Crystal	Symmetry	experiment	Theory	Formation energy per atom [eV atom⁻¹]
Ni₂KTeS	I4mm	-	DFT-r2SCAN	-0.61
Cr₂S₂BrCl	Pmm2	-	r²SCAN+rVV10	-1.18
La2PtN2	I4/mmm	-	DFT-HSE06	-1.33
InAl2Cl5F2	C2/m	-	r²SCAN+rVV10	-2.20
SiO₂	I4/m	SiO2 (phase not stated): formation enthalpy = -217.7 kcal/mol (298 K, crystalline)	DFT-r2SCAN	-2.81
SnS	P2₁3	SnS (Pnma): formation enthalpy = -100 kJ/mol (298 K)	DFT-r2SCAN	-0.45
Na2CdSe2	P3m1	-	DFT-r2SCAN	-1.06
BeRu₂Y₂B₃	P2₁	-	DFT-r2SCAN	-0.56